Computed values

C₂₁H₁₄BrClN₂ (space group P-1) by r2SCAN+rVV10 => hole effective mass at 14 degrees from the crystallographic a direction 6.5 mₑ, hole effective mass along a direction 10° from [1−1−1] 24 mₑ, hole effective mass at 17° from the normal to the ac plane 36 mₑ
CsIr(PO₄)₂ (space group R-3) by r2SCAN => calculated band gap of the insulating spin channel 3.58 eV
SrAl₂Si₂ (space group P6₃/mmc) by r2SCAN => elastic stiffness C11 131 GPa, elastic stiffness C12 38.4 GPa, elastic stiffness C13 30.3 GPa, elastic stiffness C33 110 GPa, elastic stiffness C44 30.5 GPa
CsTl₂AsO₄ (space group Imm2) by r2SCAN => n(Cs 5p) per atom summed over filled states 5.9, normalized first moment of the occupied Cs 5p projected density of states about the VBM -7.35 eV, n(Tl 6s) per atom summed over filled states 1.8, normalized first moment of the occupied Tl 6s projected density of states about the VBM -3.06 eV, n(Tl 6p) per atom summed over filled states 0.7, normalized first moment of the occupied Tl 6p projected density of states about the VBM -2.65 eV
CaPd(PO4)2 (space group P-3) by r2SCAN => density of states effective mass for electrons 22 mₑ, CB effective density of states at 300 K 2.6e+21 cm^-3, energy difference between the first and second conduction bands 0.00 eV, hole mass 3.0 mₑ, hole DOS mass m_dh 4.5 mₑ, valence band effective density of states N_v at 300 K 2.4e+20 cm^-3
Na₂Sr₅Cl₁₂ (space group C2/m) by HSE06 => calculated minimum direct band gap 6.10 eV, calculated E_g (with SOC) 6.07 eV
CaMg₃₀TiO₃₂ (space group P4/mmm) by HSE06 => largest magnitude of the magnetisation integrated over one Ti-centred atomic sphere 1.31 μB
BaPb₂S₃ (space group Immm) by r2SCAN+rVV10 => electric field gradient (EFG) V_zz at barium nuclei -5.87 ×10²¹ V/m², η of the EFG at Ba 0.71, Ba NQCC (absolute value) 33.5 MHz, highest nuclear quadrupole resonance frequency of barium 18.1 MHz, electric field gradient (EFG) V_zz at lead nuclei 4.93 ×10²¹ V/m², η of the EFG at Pb 0.09
HfSn (space group P2₁3) by r2SCAN (remark: elastically unstable) => density ρ 11 g/cm3
Au₂GeBi (space group R-3m) by r2SCAN => formation energy from the elements 0.1 eV atom⁻¹
Na₃Ac₂BiS₆ (space group C2/m) by r2SCAN+rVV10 => density of states effective mass for electrons 2.1 mₑ, CB effective density of states at 300 K 7.6e+19 cm^-3, energy difference between the first and second conduction bands 0.00 eV, hole mass 1.6 mₑ, hole DOS mass m_dh 2.5 mₑ, valence band effective density of states N_v at 300 K 9.7e+19 cm^-3
Rb₂NaMn₃F₁₂ (space group P-1) by r2SCAN+U => effective electron mass at 4° to the a direction 9.6 mₑ, effective mass of electrons at an angle of 19° to the crystallographic b axis 27 mₑ
BaRhF₅ (space group P2₁2₁2₁) by r2SCAN => volume 14 Å³/atom
Nb₅VMo₆ (space group Immm) by r2SCAN => reflectance at 450 nm 58 %, reflectance at 550 nm 57 %, reflectance at 633 nm 57 %, reflectance at 650 nm 58 %
CaMg₄V₃O₁₂ (space group Cc) by r2SCAN+U shifted to the HSE06 gap => n(589 nm) nearly ⊥ ab 1.95, b-axis refractive index at 589 nm 2.00, index of refraction at 4° to the a-axis for a wavelength of 589 nm 2.00
BaIr₂GaGe (space group P4/nmm) by r2SCAN => plasma frequency 3.74 eV, rms band velocity at the Fermi level 5.47 ×10⁵ m/s, figure of merit ρ_0λ 19.8 ×10⁻¹⁶ Ω m², ħω_p,min 3.47 eV, maximum plasma frequency 3.86 eV, ρ × λ (best axis) 18.3 ×10⁻¹⁶ Ω m²
Sr₂Cu₅Au₁₂ (space group R-3m) by r2SCAN => volume 18 Å³/atom
HfPdAgIn (space group F-43m) by r2SCAN => real part of the relative permittivity at 633 nm -2.8, optical dielectric constant (imaginary part, 633 nm) 13
Mn3Ir (space group P4/mmm) by r2SCAN (remark: metallic, and in good metals electrons carry most of the heat) => B/G 1.51, compressional wave velocity 5.01 km s⁻¹, speed of sound (transverse waves) 2.97 km s⁻¹, Debye sound velocity v_D 3.29 km s⁻¹, characteristic Debye temperature Θ 407 K, κ_ph,min 1.1 W/m·K
Mg₆Ag₅Au (space group Cmmm) by r2SCAN => DOS at the Fermi level 0.26 per eV per atom
Sr₅Bi₃N (space group I4/mcm) by r2SCAN+rVV10 => formation energy from the elements -1.0 eV atom⁻¹
Ca₂Pd₄Ga₃Ge (space group P-4m2) by r2SCAN => Ge NQCC (absolute value) 31.8 MHz, highest nuclear quadrupole resonance frequency of germanium 5.31 MHz
orthorhombic BaNi₂P₄ by r2SCAN => mean imaginary dielectric constant ε₂ due to interband transitions at wavelengths of 800 to 2500 nm 17
BaInP (space group P3m1) by r2SCAN + SOC => VB spin splitting 0.00 meV, valence-band spin-splitting constant 0.08 eV Å, conduction-electron spin splitting 4 meV, conduction-band spin-splitting constant α 0.14 eV Å